Computed values

| Formula | Case | Method | Remark | Result |
|---|---|---|---|---|
| InN (0001) face covered with adsorbed hydrogen | reaction Ga(CH3)3(g) + H* → Ga(CH3)2* + CH4(g) (exchange with a surface group; the molecule's C atom bonds to the surface group's H atom, and the rest of the molecule stays on the surface) at a surface In atom, H on 3 of every 4 surface atoms, 1.30 nm² slab cell | rev-vdW-DF2//r2SCAN+rVV10 | not checked against measurements | ΔE_ads before reaction (negative if bound) -0.85 eV; energy change on going from the separated reactants to the separated products -1.48 eV; pre-desorption reaction energy, from separated reactants to adsorbed products -1.58 eV; ΔE_des of the gaseous product 0.10 eV |
| β-Si3N4(0001) with 6.0 NH2 and 6.0 NH per nm² | reaction N-SiH2(NHtBu)* + NH2 → N-SiH(NHtBu)* + NH3 (hydrogen abstraction by a radical; following N-H* + SiH2(NHtBu)2 → N-SiH2(NHtBu)* + tBuNH2; the grafted Si is bonded to one NH of the surface), 1.50 nm² cell | HSE06-D3(BJ)//r2SCAN+rVV10 | not checked against measurements; no other adsorption site was searched | pre-reaction adsorption energy (negative = energetically favorable) -0.26 eV |
| alpha-cristobalite SiO2 (101) surface, single silanol coverage 4.9 /nm² | reaction O-SiH2Me* + O3 → O-SiH2(OOOMe)* (oxidant's insertion; following O-H* + SiH3Me → O-SiH2Me* + H2; the grafted Si is bonded to one O of the surface), lateral cell area of 1.63 nm² | RPBE//r2SCAN+rVV10 | not checked against measurements | ΔE_ads before reaction (negative if bound) 0.15 eV; reaction energy ΔE, separated reactants → product -2.09 eV |
| adsorbate-free Si(100)-p(2×2) with tilted Si–Si dimers | etch step CF3I(g) → CF3 (on 1 Si) + I (on 1 Si) (CF3I breaking its C-I bond), 1.18 nm² slab model | HSE06-D3(BJ)//r2SCAN+rVV10 | not checked against measurements | energy of adsorption before reaction (negative = favourable) -0.71 eV; ΔE (separated reactants → product) -3.43 eV; lowest-energy-product ΔE for the same dissociation, from separated reactants, bonding may differ from the equation -3.63 eV |
| Ge(100)-(2×1) with each dimer carrying OH on one atom and H on the other, OH always on the same side of the row | reaction O-H* + SiCl4 → O-SiCl3* + HCl (first ligand exchange), lateral cell area of 1.28 nm² | rev-vdW-DF2//r2SCAN+rVV10 | not checked against measurements | ΔE_ads before reaction (negative if bound) -0.49 eV; energy change on going from the separated reactants to the separated products -0.53 eV; pre-desorption reaction energy, from separated reactants to adsorbed products -0.88 eV; ΔE_des of the gaseous product 0.35 eV |
| clean AlN(0001) (2×2) Al-adatom surface | reaction PH3(g) → PH2* + H* (dissociative adsorption; PH2 goes to the Al rest atom and H to the Al adatom) at an adatom and the nearest rest atom (bare Al and bare Al), lateral cell size 1.00 nm² | r2SCAN+rVV10 | not checked against measurements | pre-reaction adsorption energy (negative = energetically favorable) -1.40 eV |
| clean InAs(110) | etch step CF3I(g) → CF3 (on 1 In) + I (on 1 As) (CF3I breaking its C-I bond), A = 1.57 nm² per surface cell | rev-vdW-DF2//r2SCAN+rVV10 | not checked against measurements | adsorption energy of the reactant in the initial state, negative when bound -0.54 eV; ΔE_rxn (separated reactants → product) -0.59 eV |
| Si0.5Ge0.5(100)(2×1)-H with all dimer atoms singly H-terminated | reaction Si-H* + InMe3 → Si-InMe2* + CH4 (ligand exchange on a hydrogen-ended surface), lateral cell area of 1.22 nm² | ωB97M-V//r2SCAN+rVV10 with a CCSD(T) cluster correction | not checked against measurements; one random arrangement of the alloy | ΔE_ads before reaction (negative if bound) -0.59 eV; energy change on going from the separated reactants to the separated products -1.24 eV; pre-desorption reaction energy, from separated reactants to adsorbed products -1.40 eV; ΔE_des of the gaseous product 0.16 eV |